[HLE17] Ga2Se2Te [I41md]: calculated largest energy gap near the Fermi level = 2.192 eV, calculated highest occupied to lowest unoccupied eigenvalue gap = 2.192 eV